Computed values

Mn2FeAs (F-43m), (110) surface, 4.0 Å film | HSE06 | DOS within ~0.2 eV of EF: 0.266 states/eV per atom | degree of spin polarisation around EF: -55.66 % | maximum site-projected spin moment: 4.189 Bohr magnetons
TiNbFe₄ (F4̄3m) | r²SCAN (remark: doubtful) | a-axis length: 6.853 Å